Computed values

According to GGA-PBE, V4CP2 (space group P-62m, no. 189) (uniaxial [11-20] strain of -4.5%, laterally clamped) has a DOS within ~0.4 eV of E_F of 0.606 states/eV per atom, a total energy per atom referenced to zero strain of 30.33 meV atom⁻¹ and an axial stress under uniaxial loading (tensile positive) of -19.31 GPa.
According to GGA-PBEsol, SrBaF4 (space group P4/nmm, no. 129) ((001)-plane biaxial strain: +1%, cell clamped out of plane) has a total energy per atom referenced to zero strain of 1.015 meV atom⁻¹ and an average in-plane normal stress (+ tensile, − compressive) of 1.457 GPa.
According to LDA, Mo3WTe8 (space group Imm2, no. 44) (ε_biax = -0.5% in the (010) plane) (remark: doubtful) has an electron effective mass m* of 0.46 m_e.
According to SevenNet-0 (machine-learned potential), GeSi3O8 (space group C2/m, no. 12) has a lowest ω_opt(Γ) (< 0 if imaginary) of 227.4 cm⁻¹.
At the PBE+D3 level, ZnCdSe2 (space group P3m1, no. 156) shows a mean atomic volume of 25.6 Å³ per atom.
At the HSE06@PBE level, Ge4STe3 (space group Pm, no. 6) (ε_biax = +0.75% in the (001) plane) (remark: doubtful: the k-points may have missed a band edge, or a crossing of bands) shows a calculated band gap of 0.74 eV.
At the PW91 level, MoSiC2 (space group P6_3mc, no. 186) (ε_biax = +1% in the (0001) plane) shows a total energy per atom referenced to zero strain of 3.151 meV atom⁻¹ and an average in-plane normal stress (+ tensile, − compressive) of 4.383 GPa.
At the MACE-MPA-0 (machine-learned potential) level, GaInP2 (space group P3m1, no. 156) (ε_biax = +1.6% in the (0001) plane) shows a mean atomic volume of 24.4 Å³ per atom.
According to PBE+D3(BJ), ZnCu7 (space group P2/m, no. 10) ((001)-plane biaxial strain: +1.6%, cell clamped out of plane) has a N(E_F) of 0.294 states/eV per atom.
According to GGA-PBE, AlCo2CuO4 (space group C2/m, no. 12) (at 6 GPa) has a mean atomic volume of 10.0 Å³ per atom.
According to GGA-PBE, WTa (space group Imma, no. 74) has a mean atomic volume of 17.1 Å³ per atom.
According to GGA-PBE, Bi2NiRu (space group P-3m1, no. 164) (ε_biax = +1.6% in the (0001) plane) has a strain along the (0001) plane normal of -1.401 %.
Experiment gives unstrained SnBaS2 (monoclinic, P21/c) a band gap of 2.4 eV. According to r²SCAN, SnBaS2 (space group R-3m, no. 166) (in the PbSnS2 lattice) has a calculated smallest valence-to-conduction band gap at the same k-point of 1.272 eV.
According to GGA-PBEsol, TiGaAl (space group I41md) (+3% uniaxial strain along [001]) has an average transverse strain of -0.588 %.
At the PET-OMat-S (machine-learned potential) level, a 2D slab of indium(II) selenide (InSe) (biaxial strain ε_∥ = -1%) shows a lowest ω_opt(Γ) (< 0 if imaginary) of 28.17 cm⁻¹.
At the GGA-PBE level, SnSiO4 (space group C222_1, no. 20) shows a mean atomic volume of 17.5 Å³ per atom.
At the PET-OMat-S (machine-learned potential) level, NiNa2GeO4 (space group P-3m1, no. 164) shows a mean atomic volume of 13.4 Å³ per atom.
According to r²SCAN, Al3B5N8 (space group Pmm2) (at 1.5 GPa) has an electron effective mass m* of 0.77 m_e.
According to GGA-PBEsol, a 2D slab of SnZrTe4 (biaxial strain ε_∥ = +1.6%) (remark: doubtful) has a DOS within ~0.2 eV of E_F of 0.333 states/eV per atom.
According to PET-OMat-S (machine-learned potential), NiCo2RuSi8 (space group Pmmm, no. 47) has a mean atomic volume of 13.6 Å³ per atom.
According to MACE-MPA-0 (machine-learned potential), Ni3Pt2Fe4Mn (space group Pm, no. 6) has a bulk modulus of 182 GPa.
According to GGA-PBEsol, Ge3Si3N8 (space group P-6, no. 174) ((0001)-plane biaxial strain: -3%, cell clamped out of plane) has a calculated band gap of 3.59 eV.
At the r²SCAN level, Si5Ge3Sn2 (space group R3m, no. 160) (remark: doubtful: it includes the strain energy of another functional's geometry) shows an E_form of 0.11 eV per atom.
At the HSE06@PBE level, sodium tetrahydroaluminate (NaAlH4) (space group I4_1/a, no. 88) (ε_biax = -4.5% in the (001) plane) shows a calculated smallest valence-to-conduction band gap at the same k-point of 5.846 eV.